Computed values

1. rubidium niobate (RbNbO3) (#160): r2SCANh calculated VBM–CBM gap 3.60 eV
2. In4As2NP (#8), at a pressure of 0.5 GPa: PBEsol volume 23.6 Å^3/atom